Li2RuZnP2 [P4/nmm] by r2SCAN → total magnetic moment per atom 0.00 Bohr magnetons per atom
Fe2CoB [Pnma] by PBE → E_f -0.19 eV/atom
FeNi2Pt [P4_2/mmc] by r2SCAN+rVV10 → E_f -0.23 eV/atom
Mg2NiPt [I4/mmm] by r2SCAN → computed energy gap 0.00 eV